tetragonal SnIn4Rh5 (#123) by DFT (r2SCAN) → 4d orbital population per Rh atom (occupied states) 8.5, rhodium 4d band centre (filled states only, Fermi level at zero) -2.56 eV, 5s orbital population per In atom (occupied states) 1.0, indium 5s band centre (filled states only, Fermi level at zero) -6.97 eV, 5p orbital population per In atom (occupied states) 2.0, indium 5p band centre (filled states only, Fermi level at zero) -4.21 eV